[r²SCAN+rVV10, against HSE06's band edges] CdI2 in Ibam, Li on Cd's site: defect's acceptor level, above the valence-band top = 1.18 eV, defect's deepest level, from the nearer band edge = 1.18 eV
[a hydrogen-like model (on r²SCAN+rVV10's band mass)] tetragonal GaB4As5 in I-4, tetragonal, Be-on-B substitution (remark: a hydrogen-like estimate): defect's acceptor level, above the valence-band top = 0.05 eV, defect's deepest level, from the nearer band edge = 0.05 eV
[r²SCAN+rVV10, against HSE06's band edges] GaAl3N4 in Pmn21, C on N's site: defect's acceptor level, above the valence-band top = 1.80 eV, defect's deepest level, from the nearer band edge = 1.80 eV, peak energy of the acceptor's emission = 2.54 eV, defect's classical barrier to capture = 2.46 eV
[r²SCAN+rVV10, against HSE06's band edges] tetragonal ZnBe3Se4 in I-42m, tetragonal, Li-on-Zn substitution: defect's acceptor level, above the valence-band top = 0.35 eV, defect's deepest level, from the nearer band edge = 0.35 eV
[r²SCAN, against HSE06's band edges] monoclinic ZnBeSnSiN4 in Pc, monoclinic, Ga-on-Sn substitution: defect's acceptor level, above the valence-band top = 0.58 eV, defect's deepest level, from the nearer band edge = 0.58 eV
[a hydrogen-like model (on r²SCAN's band mass)] tetragonal CuBe2InSe4 in I-4, tetragonal, Li-on-Be substitution (remark: a hydrogen-like estimate): defect's acceptor level, above the valence-band top = 0.09 eV, defect's deepest level, from the nearer band edge = 0.09 eV
[r²SCAN, against HSE06's band edges] triclinic Li5Ba6Cu5MgGe4Si2S24 in P1, triclinic, P-on-S substitution: defect's acceptor level, above the valence-band top = 1.03 eV, defect's deepest level, from the nearer band edge = 1.03 eV, defect's classical barrier to capture = 3.53 eV
[r²SCAN+rVV10, against HSE06's band edges] AlTeI in Pnma, Be on Al's site: defect's acceptor level, above the valence-band top = 0.84 eV, defect's deepest level, from the nearer band edge = 0.84 eV, defect's classical barrier to capture = 1.67 eV
[r²SCAN, against HSE06's band edges] orthorhombic ordered Mg0.25Zn0.75O in Pmn2_1, orthorhombic, Li-on-Zn substitution: defect's acceptor level, above the valence-band top = 0.76 eV, defect's deepest level, from the nearer band edge = 0.76 eV
[r²SCAN, against HSE06's band edges] orthorhombic LuAgSe2 in Pnma, orthorhombic, As-on-Se substitution: defect's acceptor level, above the valence-band top = 0.70 eV, defect's deepest level, from the nearer band edge = 0.70 eV, peak energy of the acceptor's emission = 1.59 eV, defect's classical barrier to capture = 2.00 eV
[r²SCAN, against HSE06's band edges] Rb2Cu2HfSe4 in P42/mcm, interstitial H: defect's acceptor level, above the valence-band top = 1.41 eV, defect's deepest level, from the nearer band edge = 1.40 eV
[r²SCAN+rVV10, against HSE06's band edges] beta-copper iodide in P-3m1, trigonal, Te-on-I substitution: defect's acceptor level, above the valence-band top = 1.23 eV, defect's deepest level, from the nearer band edge = 1.23 eV, peak energy of the acceptor's emission = 1.58 eV, defect's classical barrier to capture = 4.52 eV